Simulation summary

With r²SCAN+rVV10, we obtain for charge-compensated Na-doped tetragonal ZrO2 (P42/nmc) with Na on 6.25% of cation sites and vacancies on 4.69% of O sites (relaxed lattice parameters and positions (zero stress), one Zr30Na2O61 SQS, no configurational averaging) a mean Born charge of sodium of 1.12 e, a mean Born charge of zirconium of 5.36 e and a mean Born charge of oxygen of -2.67 e.